K2HfAs2O6 (R-3m) | HSE | calculated bandgap energy 4.76 eV
TiVRe2 (Fm-3m) | r²SCAN | formation energy -0.45 eV/atom
Sn2Hg3Dy3 (Cmcm) | PBEsol, at 300 K with vibrations | vibrationally corrected PBEsol equilibrium volume at 300 K 24.32 A^3/atom
Na2HgSiS4 (I-4) | HSE | calculated minimum direct energy gap 3.52 eV
RbBS6 (P-4) | r²SCAN | formation energy -0.42 eV/atom
PbTeO3 (lead(II) tellurite) (P41) | HSE | calculated minimum direct energy gap 4.04 eV
Al2Ca3N4 (P21/c) | an independent-particle absorption spectrum (r2SCAN, shifted to HSE06's gap) | optical birefringence at 589 nm 0.053 | real part of the complex refractive index at 589 nm 2.29 | calculated offset of the absorption edge above E_g 0.29 eV
Ca2HgGa (Fm-3m) | r²SCAN | magnetic moment 0.00 μ_B/atom
AgPb2InS4 (C2/m) | r²SCAN | electronic contribution to the dielectric constant from r2SCAN 11.22
LaMgPd (P-62m) | GGA-PBEsol | mass density 6.45 g/cm^3 | DOS at E_F 0.72 per eV per atom
AgSb5S8 (P-1) | r2SCAN+rVV10 | formation energy -0.29 eV/atom
half-Heusler BiNiSc (F-43m) | r²SCAN | mean atomic volume 19.9 A^3/atom
scheelite-type thallous perrhenate | G0W0 with spin-orbit coupling | calculated bandgap energy 4.98 eV
InYTe3 (P3m1) | optB86b-vdW | mass density 5.49 g/cm^3 | energy above the lowest-energy combination of other phases 25 meV atom⁻¹
SnHfSr2O6 (R-3) | r²SCAN | magnetic moment 0.00 μ_B/atom
WNbRbO6 (Cc) | DD-r2SCANH with spin-orbit coupling | excess of the smallest direct bandgap over the fundamental bandgap at the DD-r2SCANH level 0.12 eV
PbHg2S2Br2 (I212121) | r2SCAN+rVV10 | mass density 6.64 g/cm^3 | energy above the lowest-energy combination of other phases 45 meV atom⁻¹ | cohesive energy (E_coh) 2.50 eV/atom
RuWB2 (Amm2) | r²SCAN | mass density 12.68 g/cm^3 | energy above the lowest-energy combination of other phases 153 meV atom⁻¹ | cohesive energy (E_coh) 6.88 eV/atom | DOS at E_F 0.58 per eV per atom
BiSbO2I2 (Cm) | HSE | calculated bandgap energy 2.23 eV
SnPb2Na (P4/mmm) | r2SCAN+rVV10 | mass density 8.33 g/cm^3 | energy above the lowest-energy combination of other phases 26 meV atom⁻¹ | cohesive energy (E_coh) 2.83 eV/atom | DOS at E_F 0.53 per eV per atom
NaSbP2Se6 (P21) | HSE | calculated bandgap energy 2.38 eV
AgSrGe (P63/mmc) | r2SCAN+rVV10 | calculated bandgap energy 0.00 eV
PtCaBa (Pnma) | DFT-LDA | calculated bandgap energy 0.00 eV
ThMgO3 (Pnma) | r²SCAN | formation energy -3.58 eV/atom